- NiCl2/O2 thermal ALD process for Ni on Ni(111), doses: 10 Pa for 2 s then 100 Pa for 10 s, with 5 s purges: a mean-field microkinetic model on RPBE//rev-vdW-DF2 (worse than guessing on published processes) (remark: this model missed its lab check; the growth of metal is probably false, as such processes give oxides; growth may be false or begin too cold, as the functionals may put it too far downhill; saturation is unsure, as dense layers rebuild the surface; no growth of Ni) net Ni growth per cycle (300 °C) 0.00 atoms/nm², net Ni growth per cycle (400 °C) 0.00 atoms/nm²
- thermal ALD of NiSi on Ni/Si-terminated NiSi(010) (axes b < a < c) from Ni(CH2CHCH2)2, then SiH3Cl, doses: 10 Pa for 2 s then 100 Pa for 10 s, with 5 s purges: a mean-field microkinetic model on optB88-vdW//rev-vdW-DF2 (worse than guessing on published processes) (remark: this model missed its lab check; growth from the precursor alone may be false; the precursor already loosens a ligand as it lands; the model has no sink for the precursor's carbon, so any that stays limits growth; some by-products' volatility is assumed; saturation is unsure, as dense layers rebuild the surface; unlimited, CVD-like growth from an endless supply of gas, off the film's composition, with solid C favoured) net Ni growth per cycle (200 °C) 3.2 atoms/nm², net Si growth per cycle (200 °C) 6.4 atoms/nm², net Ni growth per cycle (300 °C) 24 atoms/nm², net Si growth per cycle (300 °C) 48 atoms/nm², net Ni growth per cycle (400 °C) 5200 atoms/nm², net Si growth per cycle (400 °C) 10000 atoms/nm²
- thermal ALD of Ni2Si from cyclopentadienyl nickel nitrosyl followed by Si3H8 on the Ni-terminated δ-Ni2Si(100) surface (cell axes ordered b < a < c), doses: 10 Pa for 2 s then 100 Pa for 10 s, with 5 s purges: a mean-field microkinetic model on RPBE//rev-vdW-DF2 (worse than guessing on published processes) (remark: this model missed its lab check; the precursor already loosens a ligand as it lands; the model has no sink for the precursor's carbon, so any that stays limits growth; saturation is unsure, as dense layers rebuild the surface; no growth of Ni2Si; that may be false, as this functional puts deposition too far uphill; not yet steady) net Ni growth per cycle (100 °C) 0.00 atoms/nm², net Si growth per cycle (100 °C) 0.00 atoms/nm²